Simulation summary

K2MgNp2Se6 (C2/m)
functional: r2SCAN+rVV10
effective mass of electrons along the crystallographic a axis: 16 mₑ
m_e* along b: 18 mₑ

tetragonal MgAuZn2 (I-4m2, No. 119)
functional: r2SCAN meta-GGA
mean Bader charge on magnesium atoms: 1.61 e
mean Bader charge on gold atoms: -1.49 e
mean Bader charge on zinc atoms: -0.06 e